Computed values

Formula  System  Method  Remark  Result
the gas-phase reaction Ge(nBu)Cl3 → GeCl3 + nBu  -  ωB97M(2)//PBE0-D3(BJ)  -  bond dissociation enthalpy, ΔH_298 332.9 kJ/mol
the gas-phase reaction Cu(nacnac)(PEt3) → Cu(nacnac) + PEt3  nacnac: N,N'-dimethyl-2,4-pentanediiminato  ωB97M(2)//PBE0-D3(BJ)  this method missed its lab check  bond dissociation enthalpy, ΔH_298 162.3 kJ/mol
gas-phase reaction BCl3(NCMe) → BCl3 + MeCN  NCMe: acetonitrile  PBE0-D3(BJ)  this method missed its lab check  bond dissociation enthalpy, ΔH_298 39.6 kJ/mol; entropy of reaction at 298 K and 1 bar 148 J/(mol K)
gas-phase reaction GeH2F2 → GeHF2 + H  -  PBE0-D3(BJ)  -  bond dissociation enthalpy, ΔH_298 335.4 kJ/mol; entropy of reaction at 298 K and 1 bar 125 J/(mol K)
gas-phase reaction GaBr3 → GaBr2 + Br  -  ωB97M(2)//PBE0-D3(BJ)  not checked against measurements  bond dissociation enthalpy, ΔH_298 342.6 kJ/mol
gas-phase reaction AgCl(py) → AgCl + pyridine  py: pyridine  CCSD(T)//PBE0-D3(BJ)  not checked against measurements  bond dissociation enthalpy, ΔH_298 140.3 kJ/mol
gas-phase reaction GeMe3(OMe) → GeMe3 + OMe  -  r2SCAN-D4//PBE0-D3(BJ)  not checked against measurements  bond dissociation enthalpy, ΔH_298 363.9 kJ/mol
gas-phase reaction AsH2(OMe) → AsH2 + OMe  -  r2SCAN-D4//PBE0-D3(BJ)  not checked against measurements  bond dissociation enthalpy, ΔH_298 254.2 kJ/mol
gas-phase reaction NiBr2 → NiBr + Br  -  r2SCAN-D4//PBE0-D3(BJ)  -  bond dissociation enthalpy, ΔH_298 353.0 kJ/mol
the gas-phase reaction GaCl2(SMe) → GaCl2 + SMe  -  PBE0-D3(BJ)  not checked against measurements  bond dissociation enthalpy, ΔH_298 309.4 kJ/mol; entropy of reaction at 298 K and 1 bar 162 J/(mol K)
gas-phase reaction V(iBu)4 → V(iBu)3 + iBu  -  ωB97M-V//PBE0-D3(BJ)  -  bond dissociation enthalpy, ΔH_298 180.9 kJ/mol; Gibbs free energy change of the reaction at 298 K and 1 bar 123 kJ/mol; Gibbs free energy change of the reaction at 500 K and 1 bar 81 kJ/mol; Gibbs free energy change of the reaction at 700 K and 1 bar 39 kJ/mol
gas-phase reaction Te(nPr)2 → Te(nPr) + nPr  -  ωB97M-V//PBE0-D3(BJ)  -  bond dissociation enthalpy, ΔH_298 213.5 kJ/mol; Gibbs free energy change of the reaction at 298 K and 1 bar 155 kJ/mol; Gibbs free energy change of the reaction at 500 K and 1 bar 113 kJ/mol; Gibbs free energy change of the reaction at 700 K and 1 bar 71 kJ/mol